DD-RSH-CAM run on luzonite Ga3AlAs4 (P-43m), Bi on Ga's site, an ordered alloy finished: distance from the Bi atom to its nearest neighbour, As (charge +2) = 2.66 Å, displacement of the Bi atom from the lattice site (charge +2) = 0.01 Å, distance from the Bi atom to its nearest neighbour, As (charge +1) = 2.72 Å, displacement of the Bi atom from the lattice site (charge +1) = 0.01 Å, distance from the Bi atom to its nearest neighbour, As (charge 0) = 2.77 Å, displacement of the Bi atom from the lattice site (charge 0) = 0.02 Å